* amorphous InGaZnO4 (cooled at 3 K/ps), In atom (bonded to 6 O; 3.94 Å from the defect) at an O vacancy holding one H (charge +1; as H on metal; the missing O was bonded to 1 Ga and 2 Zn; nearest metals Ga at 1.5 Å, Zn at 2.0 Å, Zn at 2.6 Å, Ga at 2.9 Å and Ga at 2.9 Å): r²SCAN (remark: such values missed their lab check, which had only other elements; a learned potential made the glass; includes a lasting rearrangement of the glass) ¹¹⁵In nuclear quadrupole coupling constant (C_Q) -254 MHz, asymmetry η_Q of the quadrupole coupling tensor 0.38
* amorphous SiO2 surface with an OH density of 4.1 nm⁻², reaction [C7H17NO2Si]H* + Hf(NMe2)4 → [C7H17NO2Si]Hf(NMe2)3* + HNMe2 (Hf(NMe2)4 = tetrakis(dimethylamido)hafnium) at a full inhibitor layer of (3-aminopropyl)triethoxysilane (bound by APTES + H* → SiC7H18NO2* + C2H6O; 1.4 per nm²), 1.45 nm² periodic slab model: rev-vdW-DF2//r²SCAN+rVV10 (remark: not checked against measurements; a higher saddle may lie on the way; one patch of a glass that a learned potential made; the slab has a lower form) E_TS relative to the separated reactants -0.17 eV, reaction barrier from the adsorbed state 0.43 eV